Simulation summary

crystal & symmetry & method & largest Cs–ligand distance in the first coordination shell [Å] \\
\hline
cesium copper bromide CsCu2Br3 & Cmcm & PBE & 3.839 \\